radium tantalum selenide (RaTaSe3) (space group P6_3/mmc) by r2SCAN+rVV10 -> spin polarisation of the current, negative for the minority spin 0.00 %, root-mean-square Fermi velocity 3.99 10⁵ m/s, lowest plasma frequency of any direction 1.34 eV, resistivity times mean free path 54.3 10⁻¹⁶ Ω m², resistivity times mean free path, along the best axis 30.4 10⁻¹⁶ Ω m², resistivity times mean free path, along the worst axis 89.5 10⁻¹⁶ Ω m²
Hg2GeS4 (space group I-42m) by Boltzmann equation in r2SCAN -> share of the lattice thermal conductivity that is tunnelling between modes at 300 K by the Boltzmann equation in r2SCAN 16.11 %, ratio of the best direction's lattice thermal conductivity to the worst's at 300 K by the Boltzmann equation in r2SCAN 1.10, lattice thermal conductivity in its worst direction at 300 K by the Boltzmann equation in r2SCAN 0.60 W/(m K), mean width of the phonons, as a share of their frequency, at 300 K by the Boltzmann equation in r2SCAN 5.60 %, mean lattice thermal conductivity in r2SCAN at 300 K 0.625 W/(m K)
stillwellite-type PrGeBO5 (space group P31) by r2SCAN+rVV10 -> density 5.32 g/cm³, energy above competing phases 7 meV/atom
CdFe2O4 (space group Fd-3m), temperature: 300 by Boltzmann equation in PET-OMat, on a structure that the potential relaxed and DFT didn't -> share of the lattice thermal conductivity that is tunnelling between modes at 300 K by the Boltzmann equation in a learned potential 6.29 %, share of the heat-carrying phonons' scattering that is by four-phonon collisions at 300 K by the Boltzmann equation in a learned potential 4.3 %, free path beyond which half of the heat is carried at 300 K by the Boltzmann equation in a learned potential 60.3 nm, lattice thermal conductivity along a at 300 K by the Boltzmann equation in a learned potential 9.48 W/(m K), lattice thermal conductivity along b at 300 K by the Boltzmann equation in a learned potential 9.48 W/(m K), lattice thermal conductivity along c at 300 K by the Boltzmann equation in a learned potential 9.48 W/(m K)
ordered ZnTe0.75S0.25 (space group Pmn2_1) by HSEsol -> static dielectric constant 9.5
Li-Mg compound Li8Mg (space group I4/mmm) by r2SCAN -> bulk modulus 15 GPa
scandium nickel hydride (ScNiH4) (space group Cmc2_1) by r2SCAN -> density 4.19 g/cm³, energy above competing phases 2 meV/atom, cohesive energy 3.45 eV/atom, states at Fermi level 0.17 per eV per atom
Sc5In3 (space group P63/mcm) by r2SCAN, with independent particles -> film's extinction coefficient k at 365 nm 1.79, film's refractive index n at 365 nm 2.02
Pd2BiPo (space group P-6m2) by r2SCAN -> spin polarisation of the current, negative for the minority spin 0.00 %, lowest plasma frequency of any direction 5.35 eV, highest plasma frequency of any direction 5.97 eV, resistivity times mean free path 12.8 10⁻¹⁶ Ω m², resistivity times mean free path, along the best axis 12.2 10⁻¹⁶ Ω m², resistivity times mean free path, along the worst axis 14.1 10⁻¹⁶ Ω m²
Hf-Ta-Re compound HfTaRe (space group Imma), (101)-oriented surface by r2SCAN -> surface energy 3.17 J/m²
BaMn2O4 (space group Pbcn) by r2SCAN -> density 5.24 g/cm³, energy above competing phases 3 meV/atom, cohesive energy 5.25 eV/atom
CuSb (space group P63/mmc) by r2SCAN -> share of the positive part of the expansion at 300 K that modes with a negative Grüneisen parameter cancel, by r2SCAN 0.00 %, mean linear thermal expansion at 300 K in the full quasi-harmonic approximation by r2SCAN 19.1 10⁻⁶/K
magnesium copper germanide (Mg2Cu3Ge) (space group P6_3/mmc), start: PBEsol by G₀W₀@PBEsol -> lifetime of electrons at 2 eV by G0W0 from PBEsol 13.8 fs, inelastic mean free path of electrons at 2 eV by G0W0 from PBEsol 9.1 nm, lifetime of holes at 2 eV by G0W0 from PBEsol 14.1 fs, inelastic mean free path of holes at 2 eV by G0W0 from PBEsol 4.8 nm, inelastic mean free path of electrons at 5 eV by G0W0 from PBEsol 2.4 nm
monteponite (cadmium oxide) by r2SCAN -> free path beyond which half of the heat is carried at 300 K by the Boltzmann equation in r2SCAN 60.2 nm, share of the heat-carrying phonons' scattering that is by four-phonon collisions at 300 K by the Boltzmann equation in r2SCAN 22.1 %
Mg2SiSe4 (space group Pnma) by r2SCAN+rVV10 -> net magnetic moment 0.00 μB per atom
CdGaAsS (space group R3m) by a model fitted to full electron-phonon transport (PBEsol, on bands fitted to HSE06's) -> best power factor with electrons, as a mean over directions, by a model fitted to full matrix elements 12 μW/(cm K²)
molybdenum gallium germanide (MoGaGe) (space group Fdd2) by r2SCAN -> bulk modulus 173 GPa
Ti-Mo-Ga compound Ti3MoGa2 (space group P-3m1) by r2SCAN -> formation energy -0.51 eV per atom
VSiO3 (space group C2/c) by Boltzmann equation in r2SCAN+U (remark: without scattering by spins) -> ratio of the best direction's lattice thermal conductivity to the worst's at 300 K by the Boltzmann equation in r2SCAN+U 1.55, lattice thermal conductivity in its worst direction at 300 K by the Boltzmann equation in r2SCAN+U 16.81 W/(m K), mean lattice thermal conductivity at 300 K by the Boltzmann equation in r2SCAN+U 20.00 W/(m K)
MgMnB2O5 (space group P-1) by HSE06 (remark: with a line 86% as strong at 1173 cm⁻¹) -> strongest infrared line in HSE06 1413 cm⁻¹
Zr3Tc2Pd (space group P4/mmm) by r2SCAN -> density 8.87 g/cm³, energy above competing phases -17 meV/atom, cohesive energy 6.19 eV/atom, states at Fermi level 0.34 per eV per atom
scandium zirconium antimonide (Sc3Zr2Sb3) (space group P6_3/mcm) by r2SCAN+rVV10 -> net magnetic moment 0.00 μB per atom
W2N3 (space group Cm) by r2SCAN -> formation energy -0.56 eV per atom
orthorhombic perovskite neodymium scandate by r2SCAN with the gap of HSE06, with independent particles -> film's extinction coefficient k at 193 nm 0.12, film's refractive index n at 193 nm 2.86